Computed values

## Li2NbVO6 (R3)
SevenNet-l3i5 (machine-learned potential) results
lowest Γ-point phonon frequency excluding acoustic modes (imaginary reported as negative): 164.4 cm⁻¹

## CdZnO2 (P3m1), on the lattice of MgZnO2
revPBE results
lowest Γ-point phonon frequency excluding acoustic modes (imaginary reported as negative): 37.28 cm⁻¹

## BiRuTi2O6 (R3)
SevenNet-0 (machine-learned potential) results
lowest Γ-point phonon frequency excluding acoustic modes (imaginary reported as negative): 77.21 cm⁻¹

## CsEuGa4H4 (P2/m)
PET-OMat-S (machine-learned potential) results
lowest Γ-point phonon frequency excluding acoustic modes (imaginary reported as negative): 25.51 cm⁻¹

## Al4Se3S (P3m1)
PBEsol+D3 results
lowest Γ-point phonon frequency excluding acoustic modes (imaginary reported as negative): 25.49 cm⁻¹

## K4CdAs2 (R-3m)
DFT (r2SCAN) results
lowest Γ-point phonon frequency excluding acoustic modes (imaginary reported as negative): 36.55 cm⁻¹

## PbSnSe2 (R-3m), on the lattice of PbSnS2
DFT (PBE) results
lowest Γ-point phonon frequency excluding acoustic modes (imaginary reported as negative): 73.24 cm⁻¹

## Ga2GeSiO7 (Cm)
MACE-MPA-0 (machine-learned potential) results
lowest Γ-point phonon frequency excluding acoustic modes (imaginary reported as negative): -34.59 cm⁻¹

## BaGa5 (P6/mmm)
DFT (PBEsol) results
lowest Γ-point phonon frequency excluding acoustic modes (imaginary reported as negative): 60.53 cm⁻¹

## Mg2SnGeO6 (R3), at 2 GPa
DFT (PBEsol) results
lowest Γ-point phonon frequency excluding acoustic modes (imaginary reported as negative): 171.1 cm⁻¹

## WC-type molybdenum monocarbide, at 12 GPa
RPBE results
lowest Γ-point phonon frequency excluding acoustic modes (imaginary reported as negative): 554.2 cm⁻¹

## hcp Ru (P63/mmc), +1.5% biaxial strain in the (0001) plane
EAM (force field) results
lowest Γ-point phonon frequency excluding acoustic modes (imaginary reported as negative): 187.7 cm⁻¹